According to GGA-PBEsol, Ta2Ti3C5 [Immm] has a DOS within ~0.2 eV of E_F of 0.280 states/eV per atom, a G_VRH of 218.9 GPa, a VRH-averaged elastic modulus E of 528.0 GPa, a Voigt-Reuss-Hill Poisson ratio ν_VRH of 0.206, a v_L (polycrystal) of 8.070 km/s and a polycrystalline shear wave velocity of 4.911 km/s.